Task: estimate the DFT (PBEsol) result for zinc replacing indium (Zn_In) (site 1 of 2) in trigonal In2GaAlSb4 [P3m1] (ε_biaxial = -2.4%, strain plane (0001) in the ordered-cell basis, doping level 1/8).
Answer: unit cell dimension a 4.356 angstrom, lattice parameter c 14.80 angstrom, average bond length at the dopant site (4 nearest neighbors) 2.594 angstrom and volumetric strain based on volume per atom -0.612 %

Task: estimate the DFT (PBE) result for phosphorus replacing selenium (P_Se) in orthorhombic Zn4S3Se [Amm2] (on 1 of 4 sublattice sites).
Answer: calculated largest energy gap near the Fermi level 1.454 eV and calculated occupied-unoccupied gap 0.000 eV

Task: estimate the PBE+D3(BJ) result for monoclinic Hf3ZrN4Cl4 [Cm].
Answer: average interlayer spacing 9.184 angstrom

Task: estimate the HSE06@PBE result for rhombohedral LaYAlGaO6 [R3].
Answer: calculated largest energy gap near the Fermi level 6.223 eV and calculated occupied-unoccupied gap 6.223 eV